Calculated properties

a PbSr2(001) slab (space group Pnma, orthorhombic) (15.1 Å film) was studied in DFT-PBEsol, where its E_surf equals 0.6 J m-2.
Within r2SCAN+rVV10, a Co2RhMo(11-20) slab (space group P3m1, trigonal) (6.6 Å film) (remark: doubtful: it includes the strain energy of another functional's geometry) is found to have an E_surf of 2.7 J m-2.
The (010) surface of CaH2F4 (space group Fddd) (7.5 Å film) was studied in DFT (LDA) (remark: doubtful: it includes the strain energy of another functional's geometry), where its E_surf equals 0.7 J m-2.
A (100)-oriented surface of Zn3Sb2 (trizinc diantimonide) (space group P-1, triclinic) (4.2 Å film) was studied in DFT-HSE06 (remark: doubtful: it includes the strain energy of another functional's geometry), where its E_surf equals 0.3 J m-2.
Within HISS, a Zn2CoSc3(110) slab (space group P4/mmm, tetragonal) (4.5 Å film) (remark: doubtful: it includes the strain energy of another functional's geometry) is found to have an E_surf of 1.6 J m-2.
a Bi3Se3O(0001) slab (space group P6_3/m, hexagonal) (15.1 Å film) was studied in GAM (remark: doubtful: it includes the strain energy of another functional's geometry), where its E_surf equals 0.1 J m-2.
Within r2SCAN+rVV10, a (010)-oriented surface of FeN2 (iron dinitride) (space group Pnnm, orthorhombic) (6.8 Å film) is found to have an E_surf of 2.4 J m-2.
The (11-20) surface of ScPdGa (space group P-6m2) (13.1 Å film) was studied in DFT-HSE06 (remark: doubtful: it includes the strain energy of another functional's geometry), where its E_surf equals 1.6 J m-2.
Within DFT-r2SCAN, the (101) surface of Nb5AlSn2 (space group I4/mcm) (4.6 Å film) is found to have an E_surf of 1.8 J m-2.
Within PET-OMat-S (machine-learned potential), an Al4Ta2Zr(101) slab (space group I4/mmm, tetragonal) (4.2 Å film) is found to have an E_surf of 1.8 J m-2.
a Ni4MgP2(11-20) slab (space group R-3m, rhombohedral) (5.6 Å film) was studied in DFT (LDA) (remark: doubtful: it includes the strain energy of another functional's geometry), where its E_surf equals 1.7 J m-2.
Within N12, a Bi3NaO4Br2(110) slab (space group Amm2, orthorhombic) (7.8 Å film) (remark: doubtful: it includes the strain energy of another functional's geometry) is found to have an E_surf of 0.5 J m-2.
Within MACE-MPA-0 (machine-learned potential), a Nb3SiN(110) slab (space group Cmcm, orthorhombic) (9.4 Å film) is found to have an E_surf of 2.1 J m-2.
Within MACE-MPA-0 (machine-learned potential), a TiZrAs(100) slab (space group I4/mmm, tetragonal) (3.7 Å film) is found to have an E_surf of 1.7 J m-2.
a GaRuSr(101) slab (space group P4/nmm, tetragonal) (11.3 Å film) was studied in DFT-PBEsol, where its E_surf equals 1.1 J m-2.
Within vdW-DF, a Zr2BN(100) slab (space group Cmcm, orthorhombic) (8.3 Å film) (remark: doubtful: it includes the strain energy of another functional's geometry) is found to have an E_surf of 2.6 J m-2.